Computed values

## the gas-phase abstraction RhCl(CO)2 + SiH3 → Rh(CO)2 + SiH3Cl
ωB97X-D3(BJ) results
reaction entropy at 298 K and 1 bar: -7.9 J/(mol K)
zero-point contribution to the reaction enthalpy: 6.0 kJ/mol

## gas-phase reaction Ti(N(CH3)2)4 + cyclo[NHSiH2NHSiH2] → Ti(cyclo[NSiH2NHSiH2])(N(CH3)2)3 + HN(CH3)2, second reactant: a molecular model of a silazane ring of two Si; surface modeled: silicon nitride
ωB97X-D3(BJ) results
remark: a structure keeps a stray imaginary mode
reaction entropy at 298 K and 1 bar: 3.6 J/(mol K)
zero-point contribution to the reaction enthalpy: 5.0 kJ/mol

## ligand-exchange pathway from In(CH3)3 + AlH(CH3)2 to InH(CH3)2 + Al(CH3)3 in the gas phase
ωB97X-D3(BJ) results
reaction entropy at 298 K and 1 bar: -13.6 J/(mol K)
zero-point contribution to the reaction enthalpy: -0.9 kJ/mol

## the gas-phase abstraction Ir(MeCp)(chd) + H → Ir(cyclo[CH2CHCHCHCHCH])(MeCp) + H2, chd: 1,3-cyclohexadiene
ωB97X-D3(BJ) results
reaction entropy at 298 K and 1 bar: 25.4 J/(mol K)
zero-point contribution to the reaction enthalpy: -11.7 kJ/mol

## ligand-exchange pathway from GaF3 + BH3 to GaHF2 + BH2F in the gas phase
ωB97X-D3(BJ) results
reaction entropy at 298 K and 1 bar: 19.5 J/(mol K)
zero-point contribution to the reaction enthalpy: 2.5 kJ/mol

## addition reaction RuO4 + CH3OH → RuO3(CH3O)(OH) in the gas phase
ωB97X-D3(BJ) results
remark: a species has a lower, rearranged form
reaction entropy at 298 K and 1 bar: -146.9 J/(mol K)
zero-point contribution to the reaction enthalpy: 6.3 kJ/mol

## ligand-exchange pathway from TaCl5 + AlH(CH3)2 to TaHCl4 + Al(CH3)2Cl in the gas phase
ωB97X-D3(BJ) results
reaction entropy at 298 K and 1 bar: 14.7 J/(mol K)
zero-point contribution to the reaction enthalpy: 4.8 kJ/mol

## ligand-exchange pathway from SiBr4 + AlCl3 to SiBr3Cl + AlBrCl2 in the gas phase
ωB97X-D3(BJ) results
reaction entropy at 298 K and 1 bar: 21.8 J/(mol K)
zero-point contribution to the reaction enthalpy: 0.3 kJ/mol

## homogeneous gas reaction SiHCl3 + SiF2 → SiHCl2SiClF2 (bond insertion)
ωB97X-D3(BJ) results
reaction entropy at 298 K and 1 bar: -159.7 J/(mol K)
zero-point contribution to the reaction enthalpy: 6.6 kJ/mol

## gas-phase proton-transfer reaction TiBr4 + N2H4 → Ti(NH2NH)Br3 + HBr
ωB97X-D3(BJ) results
reaction entropy at 298 K and 1 bar: -0.4 J/(mol K)
zero-point contribution to the reaction enthalpy: -12.7 kJ/mol

## protolytic ligand substitution of WCl5(g) with (CH3)3CNH2(g) that produces W((CH3)3CNH)Cl4(g) and releases HCl(g)
ωB97X-D3(BJ) results
reaction entropy at 298 K and 1 bar: -28.5 J/(mol K)
zero-point contribution to the reaction enthalpy: -10.4 kJ/mol

## ligand-exchange pathway from TaI5 + Al(C2H5)3 to Ta(C2H5)I4 + Al(C2H5)2I in the gas phase
ωB97X-D3(BJ) results
reaction entropy at 298 K and 1 bar: 10.6 J/(mol K)
zero-point contribution to the reaction enthalpy: 3.8 kJ/mol

## gas-phase oxidative-addition pathway from Mo(CO)5 + SiH2Cl2 to Mo(SiH2Cl)Cl(CO)5
ωB97X-D3(BJ) results
reaction entropy at 298 K and 1 bar: -163.1 J/(mol K)
zero-point contribution to the reaction enthalpy: 3.5 kJ/mol

## the gas-phase abstraction Ga(C2H5)3 + OH → Ga(CH3CH)(C2H5)2 + H2O
ωB97X-D3(BJ) results
reaction entropy at 298 K and 1 bar: 15.9 J/(mol K)
zero-point contribution to the reaction enthalpy: 0.0 kJ/mol

## gas-phase oxygen transfer Ir(C2H4)Cp + N2O → IrO(C2H4)Cp + N2
ωB97X-D3(BJ) results
reaction entropy at 298 K and 1 bar: -3.5 J/(mol K)
zero-point contribution to the reaction enthalpy: -3.0 kJ/mol

## the gas-phase reaction CH3C(O)OH + Si(OH)(OSiH3)3 → H2O + Si(OSiH3)3(OC(O)(CH3)), second reactant: a molecular model of a lone silanol; surface modeled: silica
ωB97X-D3(BJ) results
reaction entropy at 298 K and 1 bar: -48.9 J/(mol K)
zero-point contribution to the reaction enthalpy: -3.8 kJ/mol

## homogeneous gas reaction RuCl4 + SiH3 → RuCl3 + SiH3Cl (abstraction route)
ωB97X-D3(BJ) results
remark: a ground state's spin is unsure
reaction entropy at 298 K and 1 bar: 24.7 J/(mol K)
zero-point contribution to the reaction enthalpy: 9.1 kJ/mol

## gas-phase reaction HfCp2Cl2 + SiH3OSiOSiH3 → Hf(SiCl(OSiH3)2)Cp2Cl, second reactant: a molecular model of a twofold Si, which is a silylene; surface modeled: silica
ωB97X-D3(BJ) results
reaction entropy at 298 K and 1 bar: -195.4 J/(mol K)
zero-point contribution to the reaction enthalpy: 6.3 kJ/mol

## the gas-phase protolysis RhH(CO)4 + CH3OH → Rh(CH3O)(CO)4 + H2
ωB97X-D3(BJ) results
reaction entropy at 298 K and 1 bar: -30.7 J/(mol K)
zero-point contribution to the reaction enthalpy: -21.0 kJ/mol

## the gas-phase addition WOCl4 + SiH2Cl2 → W(SiH2ClO)Cl5
ωB97X-D3(BJ) results
reaction entropy at 298 K and 1 bar: -159.9 J/(mol K)
zero-point contribution to the reaction enthalpy: 3.6 kJ/mol

## the gas-phase protolysis SnCl4 + CH3OH → Sn(CH3O)Cl3 + HCl
ωB97X-D3(BJ) results
reaction entropy at 298 K and 1 bar: 2.0 J/(mol K)
zero-point contribution to the reaction enthalpy: -10.4 kJ/mol

## gas-phase silyl group transfer between AlF3 and Si2H6 producing Al(SiH3)F2 and SiH3F
ωB97X-D3(BJ) results
reaction entropy at 298 K and 1 bar: 20.9 J/(mol K)
zero-point contribution to the reaction enthalpy: 1.1 kJ/mol

## the gas-phase abstraction Zn(CH3)2 + OH → Zn(CH2)(CH3) + H2O
ωB97X-D3(BJ) results
reaction entropy at 298 K and 1 bar: 12.8 J/(mol K)
zero-point contribution to the reaction enthalpy: -0.9 kJ/mol

## homogeneous gas reaction TaBr5 + SiH2 → Ta(SiH2Br)Br4 (bond insertion)
ωB97X-D3(BJ) results
remark: the bond is only partly broken in the product
reaction entropy at 298 K and 1 bar: -157.4 J/(mol K)
zero-point contribution to the reaction enthalpy: 17.2 kJ/mol